1. rhombohedral Ti<sub>3</sub>V<sub>2</sub>Sb(PO<sub>4</sub>)<sub>6</sub> [R3]: r2SCAN+U shifted to the HSE06 gap n<sub>∞</sub> 1.91, electronic dielectric constant 3.64, refractive index at 589 nm 2.01, zero-frequency electronic birefringence Δn(0) 0.052, birefringence value (Δn) at λ = 589 nm 0.315, photon energy at which the direct absorption coefficient reaches 1 μm⁻¹ 1.67 eV
2. Al8Cu4Pr [I4/mmm]: DFT (r2SCAN) (remark: 4f levels left out) computed band gap 0.0 eV